Within r²SCAN, a regular As–As bond with an extra H near the interface of As-terminated GaAs(001) capped by Al$_{2}$O$_{3}$ (1.0 Å into the GaAs from interface 1, the upper As-terminated (001) face of GaAs against Al2O3) (remark: one site in one model; this method missed its lab check) is found to have an As-H bond distance, charge state -1 of 1.521 Å, a harmonic As-H stretch wavenumber, charge state -1 of 2116 cm-1, an anharmonic ν(As-H), q = -1 of 2015 cm-1, a harmonic As–²H stretching frequency, charge state -1 of 1507 cm-1 and an anharmonic As-D stretch wavenumber at charge state -1 of 1456 cm-1.